Computed values

O vacancy with 2 added F atoms near the monoclinic HfO2(001)/amorphous SiO2 interface (6.2 Å from interface 1 on the amorphous SiO2 side) was studied in HISS (remark: one site in one model; includes a wider rearrangement of the stack; not checked against measurements), where its binding energy (positive if bound) relative to 2 free F atoms (Fermi level at the VBM of monoclinic HfO2) equals 1.82 eV and its binding energy (positive if bound) relative to 2 free F atoms (Fermi level at mid-gap of monoclinic HfO2) equals 8.33 eV.
V_As with 2 F added near the interface of Al2O3 on Ga-terminated GaAs(001) (1.7 Å inside GaAs from interface 1, the cation-terminated top GaAs (001) surface capped by Al2O3) was studied in HISS (remark: one site in one model; the defect moves or rebonds away from this site; not checked against measurements), where its binding energy w.r.t. 2 gas-phase F atoms (positive when bound), Fermi level at the conduction band edge of GaAs equals 9.20 eV.
oxygen vacancy with 2 incorporated fluorine atoms near the interface of amorphous ZrO2 on amorphous Al2O3 (0.1 Å from interface 1 on the amorphous Al2O3 side) was studied in r²SCAN (remark: one site in one model; the defect moves or rebonds away from this site; includes a wider rearrangement of the stack; its depth differs with its charge; not checked against measurements), where its E_b relative to 2 free F atoms (positive if bound), at fixed charge q = +1 equals 8.28 eV.
Within HISS, an N vacancy decorated with 2 F atoms in the interfacial region of Si2N2O on Si(001) (0.2 Å from interface 1 on the Si side) (remark: one site in one model; includes a wider rearrangement of the stack; not checked against measurements) is found to have an E_b relative to 2 free F atoms (positive if bound), at fixed charge q = 0 of 10.34 eV.
an O vacancy with added 2 F near the interface of Al2O3 on GaN(0001) (1.1 Å into the amorphous Al2O3 from interface 2, the N face, (000-1), of GaN against Al2O3) was studied in HISS (remark: one site in one model; a nearby site is lower; a lower state of another sort isn't counted; a lower structure may be missing; not checked against measurements), where its binding energy of 2 F atoms with respect to free atoms, positive for bound, Fermi level at the GaN valence-band edge equals 7.30 eV.
Within HSE06, an O vacancy with added 2 F near the interface of SiO2 on the polar faces of 4H-SiC (0.7 Å into the amorphous SiO2 from interface 2, the C face (000-1) of 4H-SiC against SiO2) (remark: one site in one model; not checked against measurements) is found to have an E_b relative to 2 free F atoms (positive if bound), at fixed charge q = 0 of 8.45 eV, a binding energy (positive if bound) relative to 2 free F atoms (Fermi level at the VBM of 4H-SiC) of 8.45 eV and a binding energy (positive if bound) relative to 2 free F atoms (Fermi level at mid-gap of 4H-SiC) of 8.45 eV.
an O vacancy with added 2 F near the interface of SiO2 on Si0.75Ge0.25(001) strained to Si (5.6 Å from interface 1 on the amorphous SiO2 side) was studied in HSE06 (remark: one site in one model; its depth differs with its charge; not checked against measurements), where its E_b relative to 2 free F atoms (positive if bound), at fixed charge q = 0 equals 11.06 eV, its binding energy of 2 F atoms with respect to free atoms, positive for bound, Fermi level at the Si0.75Ge0.25 valence-band edge equals 11.06 eV, its energy gained on binding 2 isolated fluorine atoms, Fermi level at mid-gap of Si0.75Ge0.25 equals 11.06 eV and its binding energy w.r.t. 2 gas-phase F atoms (positive when bound), Fermi level at the conduction band edge of Si0.75Ge0.25 equals 11.06 eV.